DFT results

Ti$_{5}$TaCo$_{6}$ (Cmmm, orthorhombic) by DFT-r2SCAN => computed electronic band gap 0.00 eV
Mo$_{2}$CrTiN$_{4}$ (P$\bar{3}$m1, trigonal) by DFT-HSE06 => computed electronic band gap 0.00 eV
Ti$_{4}$Pd$_{3}$Au (Pm, monoclinic) by r²SCAN+D3(BJ)-ATM => computed electronic band gap 0.00 eV
CdGaPTe (R3m, rhombohedral) by DFT-r2SCAN => computed electronic band gap 0.00 eV
MgPd$_{5}$Al$_{4}$ (P4/mmm, tetragonal), (100)-plane biaxial strain: -1% by DFT (LDA) => computed electronic band gap 0.00 eV
Lu$_{2}$CrAlO$_{6}$ (P4/mmm, tetragonal) by r²SCAN+SOC (remark: not the ground state) => computed electronic band gap 1.39 eV
Nb$_{12}$WO$_{33}$ (C2, monoclinic), (100)-plane biaxial strain: +1% by DFT-PBEsol => computed electronic band gap 2.01 eV
Ti$_{5}$Ni$_{6}$Al (Immm, orthorhombic), keeping the Ti$_{5}$Ru$_{6}$Al lattice by optB88-vdW => computed electronic band gap 0.00 eV
TiC (P63/mmc), at 8 GPa by DFT (LDA) => computed electronic band gap 0.00 eV
Ag$_{6}$SO$_{6}$ (R$\bar{3}$, rhombohedral) by GW (G0W0 from r²SCAN) => computed electronic band gap 0.96 eV
C2HgN2Se2 (P21/c), -2% uniaxial strain along [010] by HSEsol => computed electronic band gap 3.15 eV
ZrPdCuIn (P42/mmc) by DFT-PBEsol => computed electronic band gap 0.00 eV
C$_{4}$N$_{5}$S$_{3}$ (P$\bar{1}$, triclinic) by DFT (LDA) => computed electronic band gap 0.00 eV
PbHfN$_{2}$ (P4/nmm, tetragonal), keeping the BaHfN$_{2}$ lattice by DFT-HSE06 (remark: doubtful: two programs disagree under PBEsol) => computed electronic band gap 1.16 eV
ordered Hf$_{0.125}$Ti$_{0.875}$O$_{2}$ (P1, triclinic), uniaxially strained by +2% along [001] by evGW0@r²SCAN => computed electronic band gap 4.24 eV
Ag$_{2}$CoGeSe$_{4}$ (Pmn2$_{1}$, orthorhombic), +−+− spin arrangement by DFT (LDA) => computed electronic band gap 0.00 eV
TbOF (Cmme, orthorhombic) by PBEsol+U => computed electronic band gap 2.55 eV
Sc$_{4}$PdNi$_{3}$ (R$\bar{3}$m, rhombohedral), -3% biaxial strain parallel to (0001), zero out-of-plane strain by DFT-PBEsol => computed electronic band gap 0.00 eV
Mg$_{4}$CuPdGe$_{2}$ (P$\bar{6}$m2, hexagonal), uniaxially strained by +1% along [1$\bar{1}$00] by BEEF-vdW => computed electronic band gap 0.00 eV
In$_{5}$SbS$_{9}$ (P31m, trigonal) by HSE03 => computed electronic band gap 1.25 eV
Li2HPS4 (P1), -3% uniaxial strain along [100], other dimensions held by TASK => computed electronic band gap 3.61 eV
ordered Cs$_{1.5}$Na$_{0.5}$AuSb (Pm, monoclinic) by v2-sregTM => computed electronic band gap 1.02 eV
CaC2 (I4/mmm) by PBE0 => computed electronic band gap 3.06 eV
GePt$_{2}$S$_{4}$Se$_{2}$ (P3m1, trigonal), keeping the SnPt$_{2}$S$_{4}$Se$_{2}$ lattice by DFT-HSE06 => computed electronic band gap 0.43 eV